DFT results

formula  case  functional  remark  result
an isolated pair of neutral As and Nb atoms  lowest electronic state found, head-on collision, by centre-of-mass energy  scalar-relativistic ωB97M-V  not checked against measurements  distance of closest approach at 1 eV 1.810 Å; distance of closest approach at 3 eV 1.739 Å; distance of closest approach at 10 eV 1.592 Å; distance of closest approach at 30 eV 1.382 Å; distance of closest approach at 100 eV 1.109 Å; distance of closest approach at 300 eV 0.855 Å
ZnMe2 adsorbed on bare α-Al2O3(0001)  coverage 0.73 per nm², intact  r2SCAN+rVV10  at best metastable, as a reacted form is lower in r2SCAN+rVV10  deformation energy of the surface 0.23 eV; deformation energy of the adsorbate 0.10 eV; interaction energy between the distorted adsorbate and distorted surface -1.13 eV; non-local van der Waals contribution to the adsorption energy -0.17 eV
the gas-phase dissociation ZnMe(SMe) → ZnMe + SMe  -  B2GP-PLYP-D3(BJ)//ωB97X-D3(BJ)  not checked against measurements  D_0 3.35 eV
isolated neutral O–Sb atom pair  lowest electronic state found, spin-unrestricted  scalar-relativistic LDA  unlike r2SCAN's  net number of unpaired spins at a separation of 0.4 Å 1; net number of unpaired spins at a separation of 0.6 Å 1; net number of unpaired spins at a separation of 1 Å 1
Be-doped, O-deficient tetragonal Hf$_{0.5}$Zr$_{0.5}$O$_2$ (P42/nmc) with Be on 3.12% of cation sites and compensating vacancies on 1.56% of O sites  clamped to the polar phase's (111) plane at 0% biaxial strain, in its own lowest orientation, one quasi-random Zr16Hf15BeO63 cell  r2SCAN+rVV10  the tetragonal cell is distorted, and is tetragonal only on average  average Bader charge per Be atom 1.76 e; average Bader charge per Hf atom 2.73 e; average Bader charge per Zr atom 2.69 e; average Bader charge per O atom -1.36 e
monoclinic ZrO$_2$, space group P21/c, with Al on 12.5% and Ta on 12.5% of cation sites  stress-free, one quasi-random Zr24Al4Ta4O64 cell  DFT-LDA  not checked against measurements  shortest axis of the pseudocubic unit cell 5.021 Å; second-longest pseudocubic lattice parameter 5.069 Å; longest pseudocubic lattice parameter 5.231 Å
bare Ru(0001)  (1,3-cyclohexadiene)(p-cymene)ruthenium adsorbed, 1.01 nm² cell, gas at 10 Pa  transition-state theory on optB88-vdW//r2SCAN+rVV10  not checked against measurements; crowded by its periodic images; the adsorbed molecule has a nearly broken bond  lg θ$_{eq}$ for molecular adsorption at 250 °C, with no reactions considered 0.0
heavily doped GaAs (F-43m) with 3.12% substitution of As by Ge ([Ge] = 6.9×10²⁰ cm⁻³)  periodic array of neutral dopants, at the undoped r2SCAN lattice  r2SCAN meta-GGA  not checked against measurements  calculated ΔE$_g$ from dopant-induced strain only -0.006 eV
atomic N adsorbed on bare CoSi2(111), ending in a Si-Co-Si trilayer  coverage 0.91 per nm²  RPBE  not checked against measurements; a bond of the surface opens  E$_{slab}$+ads − E$_{slab}$ − E$_{ads}$,free -4.98 eV; E(adsorbate/surface) − E(surface) − ½E(N$_2$) 0.09 eV
gas-phase dissociation Ru(PhEt)(chd) → Ru(chd) + PhEt  PhEt: ethylbenzene, chd: 1,3-cyclohexadiene  B2GP-PLYP-D3(BJ)//ωB97X-D3(BJ)  not checked against measurements  D_0 3.63 eV
gas-phase dissociation SiMe3(NMe2) → SiMe3 + NMe2  -  ωB97M-V//ωB97X-D3(BJ)  not checked against measurements  D_0 4.13 eV
polar orthorhombic Hf$_{0.5}$Zr$_{0.5}$O$_2$ (space group 29) with cation-site Ba at 6.25% and compensating O vacancies on 3.12% of the O sublattice  stress-free, one quasi-random Hf15Zr15Ba2O62 cell, uniform polarization reversal with oxygen crossing the cation planes, through Pbcm  r2SCAN+rVV10  -  cell volume per cation at the saddle point 33.63 Å^3; calculated energy gap (at the transition state) 4.08 eV